First-principles data

Nb3V2Ge (No. 65)
functional: r2SCAN meta-GGA
avg. distance from Nb to its 8 NNs: 2.750 Å

TaNb2Mn3Co3Ga3 (No. 44)
functional: DFT (PBEsol)
avg. distance from Nb to its 8 NNs: 2.544 Å

Hf2NbRh6Zn3 (No. 71)
functional: DFT (PBEsol)
avg. distance from Nb to its 8 NNs: 2.643 Å

TaNbW8Mo2 (Cm)
functional: r2SCAN meta-GGA
avg. distance from Nb to its 8 NNs: 2.771 Å
avg. distance from Ta to its 8 NNs: 2.772 Å